DFT results

Q: What does DFT (r2SCAN) give for the point defect Nb_Mo× in ordered NbW0.5Mo0.5 (space group F-43m) (32-atom simulation cell, with respect to the elemental phases)?
A: The ΔE_f is 0.16 eV.